Computed values

Task: estimate the OFR2 result for Nb2Pd in Fmmm.
Answer: mean atomic volume 16.5 A^3/atom